Simulation summary

r2SCAN with HSE06's shift run on amorphous Sb48Te29Se23 (remark: a learned potential made the glass; this method failed a lab check: Tauc gap, between like materials) finished: calculated Tauc gap = 0.765 eV
r2SCAN+rVV10 run on a-GeTeSe (atomic ratio Ge:Te:Se = 28:23:49) (remark: a learned potential made the glass) finished: density = 4.578 g/cm³, Young's modulus = 16.5 GPa, mean coordination = 2.58, mean bond length = 2.465 Å, formation energy = -0.116 eV/atom
r2SCAN meta-GGA run on a-Ta21.4Sc4.6Zr4.6O69.5 (remark: a learned potential made the glass) finished: static dielectric constant = 20.4
r2SCAN meta-GGA run on a-GeTeSeS (atomic ratio Ge:Te:Se:S = 44:24:18:14) (remark: a learned potential made the glass) finished: static dielectric constant = 21.6
r2SCAN meta-GGA run on amorphous Zr51N40Ni9 (remark: a learned potential made the glass) finished: density = 6.475 g/cm³, mean coordination = 9.17, mean bond length = 2.709 Å, formation energy = -1.28 eV/atom
r2SCAN meta-GGA run on a-Si24Al14.1O47N14.8 (remark: a learned potential made the glass) finished: static dielectric constant = 6.13
r2SCAN+rVV10 run on a-Hf27.8Al3.4Zr2.7O66.1 (remark: a learned potential made the glass) finished: density = 8.759 g/cm³, Young's modulus = 144 GPa, mean coordination of the cations = 6.27, mean bond length = 2.085 Å, formation energy = -3.67 eV/atom
r2SCAN with HSE06's shift run on amorphous AlTaHfOx (Al:Ta:Hf = 66:21:13) (remark: a learned potential made the glass) finished: calculated Tauc gap = 4.94 eV, refractive index at 633 nm = 1.871
r2SCAN+rVV10 run on a-Hf26.7Ti6.7O66.7 (remark: a learned potential made the glass) finished: density = 8.432 g/cm³, Young's modulus = 139 GPa, mean coordination of the cations = 6.22, mean bond length = 2.072 Å, formation energy = -3.64 eV/atom
a learned potential run on a-SiAsTeSe (atomic ratio Si:As:Te:Se = 13:28:52.5:6.5) finished: density = 4.820 g/cm³, number density = 30.00 atoms/nm³, mean coordination = 2.612
r2SCAN+rVV10 run on a-Sn18.5Al10.9Ga6.9O63.7 (remark: a learned potential made the glass) finished: density = 5.564 g/cm³, Young's modulus = 143 GPa, mean coordination of the cations = 5.34, mean bond length = 1.974 Å, formation energy = -2.18 eV/atom
r2SCAN meta-GGA run on a-Hf19.3La15Si4.2O45.5N16 (remark: a learned potential made the glass) finished: static dielectric constant = 22.1
r2SCAN meta-GGA run on a-Si19.2P5.3Ti5B3.6O66.9 (remark: a learned potential made the glass) finished: static dielectric constant = 4.86
r2SCAN with HSE06's shift run on a-La19.8Zr16.8O63.4 (remark: a learned potential made the glass) finished: calculated Tauc gap = 5.19 eV, refractive index at 633 nm = 2.108
r2SCAN meta-GGA run on amorphous Hf76Sr24 oxide (remark: a learned potential made the glass) finished: static dielectric constant = 17.3
r2SCAN+rVV10 run on a-Hf12.7Te20.7O66.7 (remark: a learned potential made the glass) finished: density = 6.499 g/cm³, Young's modulus = 59.4 GPa, mean coordination of the cations = 4.90, mean bond length = 2.026 Å, formation energy = -2.09 eV/atom
HSE06 hybrid DFT run on a-Si30.8Al3O66.2 (remark: a learned potential made the glass) finished: calculated gap with tail states = 6.32 eV
r2SCAN with HSE06's shift run on a-Hf25Nb5.2Si2.3O67.5 (remark: a learned potential made the glass) finished: calculated Tauc gap = 4.40 eV, refractive index at 633 nm = 2.062
r2SCAN with HSE06's shift run on a-GeTeSe (atomic ratio Ge:Te:Se = 20:36:44) (remark: a learned potential made the glass) finished: refractive index at 1550 nm = 3.138
r2SCAN with HSE06's shift run on a-InGeTe (atomic ratio In:Ge:Te = 18:44:38) (remark: a learned potential made the glass; this method failed a lab check: Tauc gap, between like materials) finished: calculated Tauc gap = 0.282 eV
r2SCAN with HSE06's shift run on a-Hf27.1Al5.3Mg2.8O64.9 (remark: a learned potential made the glass) finished: calculated Tauc gap = 5.57 eV, refractive index at 633 nm = 2.030
r2SCAN meta-GGA run on amorphous Mo73Si15W12 (remark: a learned potential made the glass) finished: density = 10.27 g/cm³, mean coordination = 12.7, mean bond length = 2.835 Å, formation energy = 0.145 eV/atom
r2SCAN meta-GGA run on a-Mg20.5Si19.7O59.8 (remark: a learned potential made the glass) finished: formation energy = -2.925 eV/atom
r2SCAN meta-GGA run on amorphous Ge22Ag6Se43Te29 (remark: a learned potential made the glass) finished: static dielectric constant = 15.9